crystal & system & theory & remark & charge-state transition level (+/-) under the CBM [eV] \\
\hline
Cl_O in low-density a-InGaZnO$_{4}$ (5.24 g/cm³) & on a threefold-coordinated O site with Ga (1.82, 1.89 Å) and Zn (2.03 Å) neighbors in the pristine host & DD-PBE0 & a learned potential made the glass; not checked against measurements; one site in one model & 0.19 \\